Computed values

Within OFR2, a neutral vacant Ti site in Ti2PtSi2 in P4/mbm, no. 127 (30-atom cell, chemical potentials of the pure elements) (remark: doubtful: it includes the strain energy of another functional's geometry) is found to have a formation energy E_f of 2.2 eV. A neutral vacant Hf site (13-fold site) in Hf5Bi4 in I4/m, no. 87 (supercell of 27 atoms, under bismuth-rich conditions) was studied in HSE (remark: doubtful: it includes the strain energy of another functional's geometry), where its formation energy E_f equals 1.1 eV. A neutral vacant Cr site (site 3 of 3) in CrHfCN in P3m1, no. 156 (48-atom cell, chemical potentials of the pure elements) was studied in r2SCAN+rVV10 (remark: doubtful: it includes the strain energy of another functional's geometry), where its formation energy E_f equals 4.4 eV. A neutral N interstitial defect in Ti7TaC4 in R3m, no. 160 (24-atom cell, chemical potentials of the pure elements) was studied in r2SCAN+SOC (remark: doubtful: it includes the strain energy of another functional's geometry), where its formation energy E_f equals -4.3 eV. Within HSE, a neutral vacant Zn site in Zr4ZnO2 in P21/m, no. 11 (28-atom cell, chemical potentials of the pure elements) (remark: doubtful: it includes the strain energy of another functional's geometry) is found to have a formation energy E_f of 1.4 eV. A neutral vacant Mo site (site 1 of 2) in Ti3Mo2Al2C3 in R3m, no. 160 (40-atom cell, chemical potentials of the pure elements) was studied in GGA-PBEsol, where its formation energy E_f equals 3.3 eV. Within r²SCAN, a neutral S-on-Sn antisite in WTiSn2S8 in C2/m (24-atom cell, from the pure elements) (remark: doubtful: the cell's symmetry or starting geometry may have kept it from a lower structure) is found to have a formation energy E_f of 2.7 eV. A neutral Zr-on-Mo antisite in C15 ZrMo2 in Fd-3m (24-atom cell, Zr-rich) was studied in r²SCAN (remark: doubtful), where its formation energy E_f equals 0.6 eV. A neutral O interstitial defect in CsFeGaF6 in P312, no. 149 (27-atom cell, chemical potentials of the pure elements) was studied in r²SCAN, where its formation energy E_f equals -1.4 eV. A neutral Se interstitial in Bi3Sb3Se2Te7 in P1 (30-atom cell, from the pure elements) was studied in rVV10, where its formation energy E_f equals 1.0 eV. Within DFT-LDA, a neutral H interstitial defect in Hg4SeTe3 in Pmn21, no. 31 (32-atom cell, chemical potentials of the pure elements) (remark: doubtful: it includes the strain energy of another functional's geometry) is found to have a formation energy E_f of 0.9 eV. A neutral Mn antisite on the Ca site in Ca2MnWN4 in Pmn21, no. 31 (32-atom cell, chemical potentials of the pure elements) was studied in GGA-PBEsol, where its formation energy E_f equals 2.8 eV.